DFT results

MgPt4Sn (space group F-43m, No. 216)
functional: optB88-vdW
average DOS within approximately ±0.2 eV of the Fermi level: 0.693 states/eV per atom

W4GaAlC2 (space group P-6m2), -1% uniaxial strain along [0001]
functional: DFT (LDA)
average DOS within approximately ±0.2 eV of the Fermi level: 0.529 states/eV per atom

CaPd2Si2 (space group I4/mmm, No. 139), at a pressure of 6 GPa
functional: DFT (r2SCAN)
average DOS within approximately ±0.2 eV of the Fermi level: 0.490 states/eV per atom

Sr2TiRuO6 (space group P4/mmm), -1.5% biaxial strain in the (001) plane
functional: DFT-PBE
average DOS within approximately ±0.2 eV of the Fermi level: 0.419 states/eV per atom
E_strain: 6.540 meV/atom
average of the two in-plane principal stresses (tension taken as positive): -5.268 GPa

Co (space group Cmcm)
functional: DFT-PBE
average DOS within approximately ±0.2 eV of the Fermi level: 1.060 states/eV per atom
average Fermi velocity: 3.046 10⁵ m/s
spin polarization around the Fermi energy: -63.11 %
largest on-site spin moment: 1.675 μ_B
measured: Co (phase not stated): ordered moment = 1.71 μB (for Co, spin moment, 3d plus 4s, neutron diffraction)

K2AgF4 (space group I4/mmm), +0.75% biaxial strain in the (110) plane
functional: DFT (r2SCAN)
average DOS within approximately ±0.2 eV of the Fermi level: 0.350 states/eV per atom
E_strain: 0.150 meV/atom
average of the two in-plane principal stresses (tension taken as positive): 0.373 GPa

ordered Zr0.5Ti0.5Se2 (space group P-3m1, No. 164)
functional: PBE+D3(BJ)
average DOS within approximately ±0.2 eV of the Fermi level: 0.224 states/eV per atom

Ti3Ge3S2O2 (space group C2)
functional: DFT-PBE
average DOS within approximately ±0.2 eV of the Fermi level: 0.610 states/eV per atom

VWS2Se2 (space group P3m1, No. 156)
functional: PBE+D3(BJ)
average DOS within approximately ±0.2 eV of the Fermi level: 0.256 states/eV per atom
spin polarization around the Fermi energy: -42.41 %
largest on-site spin moment: 0.757 μ_B

Pb2HgTe3 (space group Immm, No. 71)
functional: DFT (LDA)
remark: doubtful
average DOS within approximately ±0.2 eV of the Fermi level: 0.278 states/eV per atom

GeSi4C4Sn (space group Imm2), +2% biaxial strain in the (001) plane, other dimensions held
functional: DFT-PBE
average DOS within approximately ±0.2 eV of the Fermi level: 0.113 states/eV per atom
E_strain: 10.74 meV/atom
average of the two in-plane principal stresses (tension taken as positive): 6.369 GPa

Ag2CuTi (space group P4/mmm, No. 123), at a pressure of 16 GPa
functional: DFT-PBEsol
average DOS within approximately ±0.2 eV of the Fermi level: 1.267 states/eV per atom
average Fermi velocity: 2.270 10⁵ m/s
spin polarization around the Fermi energy: 42.06 %
largest on-site spin moment: 1.043 μ_B

Hf3N2 (space group R3m, No. 160)
functional: DFT-PBE
average DOS within approximately ±0.2 eV of the Fermi level: 0.591 states/eV per atom

ordered W0.5Mo0.5AsI (space group P-6m2, No. 187), in the WMoP2I2 lattice
functional: rev-vdW-DF2
average DOS within approximately ±0.2 eV of the Fermi level: 0.719 states/eV per atom

rock salt AgF
functional: DFT (r2SCAN)
remark: doubtful
average DOS within approximately ±0.2 eV of the Fermi level: 0.088 states/eV per atom

TaNbVC2 (space group R3m, No. 160), +2.25% axial strain in the [0001] direction
functional: DFT (r2SCAN)
average DOS within approximately ±0.2 eV of the Fermi level: 0.395 states/eV per atom
E_strain: 7.121 meV/atom
tension-positive uniaxial stress: 8.368 GPa